compound & space group & system & functional & remark & energy of substitution [eV] \\
\hline
Ge$_3$SeTe$_2$ & P3m1 & sulfur dopant on a selenium site, 1 out of 4 & revTPSS & doubtful: it includes the strain energy of another functional's geometry & 0.12 \\
TlSnGaF$_6$ & P3 & lead dopant on a tin site, 1 out of 6 & HSE06 & doubtful: it includes the strain energy of another functional's geometry & -0.47 \\
La$_9$In$_3$N$_2$ & P$\bar{3}$m1 & oxygen dopant on a nitrogen site, 1 out of 4 & HSE06 & - & -2.61 \\
In$_6$AlP$_6$As & R3m & gallium dopant on an indium site (site 1 of 6), 1 out of 18 & PBEsol & doubtful: it relaxed to a cell whose proportions differ from the given one's by over 8% & -0.30 \\
CsIn$_3$ & F222 & gallium dopant on an indium site (6-fold site), 1 out of 18 & PBEsol & - & 0.14 \\
PdTe$_5$ & P2/m & indium dopant on a palladium site, 1 out of 4 & PBEsol & - & 0.71 \\
Cs$_3$MgH$_5$ & I4/mcm & bismuth dopant on a magnesium site, 1 out of 4 & PBEsol & - & 2.67 \\
Cu2Al3 & P-3m1 & Bi substituting for Al (11-fold site), 1 in 18 & r²SCAN+SOC & doubtful: it includes the strain energy of another functional's geometry & 2.34 \\